Simulation summary

crystal & symmetry & functional & result \\
\hline
TiIr$_{5}$Al$_{4}$ & P4/mmm & r2SCAN & wavelength of the dip in reflectivity 390 nm; reflectivity at the dip wavelength 42 % \\
La$_{2}$Rh$_{3}$GeSi$_{4}$ & P$\bar{4}$m2 & r2SCAN & CIELAB lightness L* 74; redness (a*) 3; CIELAB b* 1; colour coordinate C* (CIELAB) 3 \\